Simulation summary

At the r2SCAN level, one impact of a neutral 4 eV Xe atom on clean Pt(111) (configuration of maximum force on the projectile, approach at 45° from perpendicular, extrapolated incoming path passing two first-layer Pt atoms at 0.88 and 1.29 Å, target temperature 0 K) (remark: not checked against measurements; one trajectory, not a mean) shows a potential energy referenced to the undisturbed surface and a distant projectile of 1.90 eV.
At the r2SCAN+rVV10 on r2SCAN geometries level, one impact of a neutral 35 eV Ar atom on rearranged form of amorphous SiO2 with F (incident along the normal, aimed at a point 0.1 Å from the middle of the widest gap between the top atoms, on a line that passes 1.84 Å from F 0.5 Å below the top and 1.56 Å from O 1.2 Å below the top, slab at 0 K, at the moment of the greatest force on the projectile) (remark: not checked against measurements; one trajectory, not a mean; a learned potential made the glass) shows a potential energy referenced to the undisturbed surface and a distant projectile of 16.78 eV.
According to RPBE on r2SCAN geometries, one impact of a neutral 5 eV H atom on monoclinic-phase HfO2(-111) without adsorbates (incident along the normal, aimed at a point 0.1 Å from the highest Hf atom, on a line that passes 1.69 Å from O at the top and 0.10 Å from Hf 0.9 Å below the top, slab at 0 K, at the moment of the greatest force on the projectile) (remark: not checked against measurements; one trajectory, not a mean) has a potential energy referenced to the undisturbed surface and a distant projectile of 5.12 eV.
According to r2SCAN, one impact of a neutral 5 eV Cl atom on bare Si(100)-p(2×2) surface with asymmetric dimers (incident along the normal, on a line that passes 1.79 Å from Si at the top and 0.84 Å from Si 1.4 Å below the top, slab at 0 K, at the moment of the greatest force on the projectile) (remark: not checked against measurements; one trajectory, not a mean) has a potential energy referenced to the undisturbed surface and a distant projectile of -0.26 eV.
At the r2SCAN level, one impact of a neutral 15 eV He atom on clean W(100) (incident along the normal, on a line that passes 0.93 Å from W at the top and 1.44 Å from W 1.5 Å below the top, slab at 0 K, at the moment of the greatest force on the projectile) (remark: not checked against measurements; one trajectory, not a mean) shows a potential energy referenced to the undisturbed surface and a distant projectile of 10.68 eV.
According to r2SCAN, one impact of a neutral 50 eV Ar atom on bare Cu(111) (incident along the normal, aimed at a point 0.1 Å from the highest Cu atom, on a line that passes 0.10 Å from Cu at the top and 1.36 Å from Cu 2.1 Å below the top, slab at 0 K, at the moment of the greatest force on the projectile) (remark: not checked against measurements; one trajectory, not a mean) has a potential energy referenced to the undisturbed surface and a distant projectile of 31.79 eV.
At the RPBE on r2SCAN geometries level, one impact of a neutral 14 eV Ar atom on graphite(0001) surface (configuration of maximum force on the projectile, approach at 45° from perpendicular, extrapolated incoming path passing two first-layer C atoms at 1.42 and 0.43 Å, target temperature 0 K) (remark: not checked against measurements; one trajectory, not a mean) shows a potential energy referenced to the undisturbed surface and a distant projectile of 4.65 eV.